DFT results

RPBE on r²SCAN geometries run on Ru [P63/mmc], Cu migration by the vacancy mechanism, on Ru's site, paired with a vacancy of Ru (remark: the same calculation in r2SCAN missed its lab check on differences between solutes) finished: activation energy of diffusion with equilibrium vacancies = 4.37 eV, activation energy of diffusion at a fixed vacancy concentration = 1.73 eV
DD-r²SCAN run on ZB gallium arsenide, Mn on the Ga site, net spin moment: 4 μB for charge 0, 5 μB for charge -1 (remark: depends on the cell's size; such values missed their lab check) finished: vertical emission energy if radiative (electron capture at charge 0) = 1.10 eV, vertical photoionization energy (electron release from charge -1) = 1.19 eV, vertical emission energy if radiative (hole capture at charge -1) = 0.16 eV, vertical photoionization energy (hole release from charge 0) = 0.25 eV
HSE06 on r²SCAN geometries run on amorphous In-Ga-Zn oxide (In:Ga:Zn = 3:1:1), O atom (bonded to 1 In, 1 Ga and 1 Zn at 1.92 to 2.16 Å), defect-free, quenched sample 2 (remark: such values missed their lab check; a learned potential made the glass) finished: quadrupole coupling C_Q of ¹⁷O = 4.06 MHz
DFT (r2SCAN) run on W (tungsten) [Im-3m], under equibiaxial tensile strain in the (110) plane, relaxed along the normal finished: mean in-plane true stress (at 0.8% biaxial strain) = 4.49 GPa, mean in-plane true stress (at 2% biaxial strain) = 10.4 GPa, mean in-plane true stress (at 4% biaxial strain) = 18.5 GPa, mean in-plane true stress (at 6% biaxial strain) = 24.6 GPa, mean in-plane true stress (at 8% biaxial strain) = 28.6 GPa
rev-vdW-DF2 run on otherwise hydrogen-terminated Si(110) surface, band of the Si-Si stretch of SiH3 bonded to Si (mixed with the motion of the slab's own bonds; Si-Si stretch of SiH2 bonded to two Si; one mode per cell) at the reacting site after the step Si2H6(g) → Si2H5* + H* (at two bonded surface atoms (bare Si and bare Si)), in-plane cell area of 1.3 nm² (remark: not checked against measurements; the product may have lower forms; less sure, as it couples to atoms that were held) finished: infrared intensity (per cell, field normal to the surface) = 0.1 km/mol
scalar-relativistic Hartree-Fock run on an isolated pair of neutral Al and Si atoms, lowest electronic state found, head-on collision, by centre-of-mass energy (remark: not checked against measurements) finished: distance of closest approach (at 1000 eV) = 0.3793 Å, distance of closest approach (at 3000 eV) = 0.2324 Å
HSE06-D3(BJ)//r²SCAN+rVV10 run on OH-covered wurtzite CoO(0001) (5.7 bridging OH/nm²) as a model for the native oxide on Co, reaction aniline → NHPh* + H* (by N-H scission), A = 1.40 nm² per cell (remark: r2SCAN+rVV10 missed its lab check on barriers; a lower path may exist; includes a rearrangement of the surface) finished: activation barrier (from the adsorbed state) = 1.05 eV
rev-vdW-DF2//r²SCAN+rVV10 run on a-Si3N4 slab terminated by NH2 (4.3 nm⁻²) and NH (4.3 nm⁻²), reaction phenol → OPh* + H* (by O-H scission, opening one of the surface's Si-N bonds), A = 1.16 nm² per cell (remark: not checked against measurements; its edge-sharing tetrahedra may be unusually reactive; one patch of a glass that a learned potential made; the slab has a lower form) finished: reaction energy (from the separated reactants to the adsorbed products) = -1.31 eV
ωB97M-V//ωB97X-D3(BJ) run on the gas-phase dissociation GeH(OH)2 → Ge(OH)2 + H (remark: not checked against measurements) finished: bond dissociation energy at 0 K = 1.00 eV
PBE0-D3(BJ) run on gaseous Te(OMe)2 finished: Te-O distance (centre to ligand) = 1.944 Å, intrinsic atomic orbital charge on the central Te = 0.84 e, Bader charge on the central Te = 1.12 e
optB88-vdW//rev-vdW-DF2 run on MoCl5* → MoCl4* + Cl* on Mo(110) precovered with 10.7 O/nm², in-plane cell area 1.12 nm² (remark: the same calculation in rev-vdW-DF2 missed its lab check on clean surfaces' barriers; the layer rearranges into a higher form than its reference, and a lower one may exist; it may split as it lands; the layer has a lower arrangement that the search missed; further bonds break past the saddle) finished: activation barrier from the adsorbed reactant = 0.60 eV
scalar-relativistic r²SCAN run on pair of neutral Sb and Os atoms in vacuum, unrestricted formalism, lowest electronic state obtained finished: expectation value of S² (0.9 Å apart) = 0.76, expectation value of S² (1 Å apart) = 0.76, expectation value of S² (1.1 Å apart) = 0.76, expectation value of S² (1.2 Å apart) = 0.76, expectation value of S² (1.3 Å apart) = 0.75, expectation value of S² (1.4 Å apart) = 0.76
ωB97M-V//PBE0-D3(BJ) run on gas-phase reaction ZrCl3(hfac) → ZrCl3 + hfac, hfac: hexafluoroacetylacetonato (remark: not checked against measurements) finished: bond dissociation enthalpy at 298 K = 489.0 kJ/mol, Gibbs energy of reaction at 298 K and 1 bar = 427 kJ/mol, Gibbs energy of reaction at 500 K and 1 bar = 383 kJ/mol, Gibbs energy of reaction at 700 K and 1 bar = 340 kJ/mol
transition-state theory on rev-vdW-DF2//r²SCAN+rVV10 run on a-Al2O3 with a surface OH coverage of 7.2 per nm², tricarbonyl(trimethylenemethane)ruthenium adsorbed on a full inhibitor layer of acetylacetone (enol) (bound by Hacac + OH* → C5H7O2* + H2O; 3.6 per nm²), A = 1.11 nm² per cell (remark: not checked against measurements; one patch of a glass that a learned potential made; the slab has a lower form; with estimated vibrations) finished: log10 of the rate constant of molecular desorption in s⁻¹ (150 °C) = 12.9
ωB97M-V//ωB97X-D3(BJ) run on gas-phase dissociation RuMeCl⁺ → RuMe + Cl⁺ (remark: not checked against measurements) finished: dissociation energy at 0 K = 8.46 eV
CCSD(T)//ωB97X-D3(BJ) run on process e⁻ + CuCl(NH2) → CuCl + NH2⁻ (dissociative attachment, gas phase) (remark: not checked against measurements) finished: thermochemical threshold energy at 0 K = 1.58 eV